Co3RhAs4 (Pm); PET-OMat-S (machine-learned potential); bulk modulus: 153 GPa
Ga4AlAs3Sb2 (R3m), +2.4% biaxial strain in the (10-10) plane, other dimensions held; PET-OMAD-S+D3(BJ) (machine-learned potential); energy relative to the unstrained cell: 12.30 meV/atom; mean in-plane stress, positive in tension: 3.212 GPa